Computed values

crystal  space group  case  functional  E$_{f}$ [eV atom⁻¹]
Li$_{2}$CoRhO$_{4}$  #6  spin polarisation off  r²SCAN+U  -1.56